First-principles data

## Ti2MoGeSi5 (Cm)
GGA-PBEsol results
average nearest-neighbor distance at the 10-coordinate Ti site: 2.666 Å

## Pt2Ti2GeSi3 (Pm)
GGA-PBEsol results
average nearest-neighbor distance at the 10-coordinate Ti site: 2.763 Å

## PdTi3Ge2Si2 (Pm)
GGA-PBE results
average nearest-neighbor distance at the 10-coordinate Ti site: 2.814 Å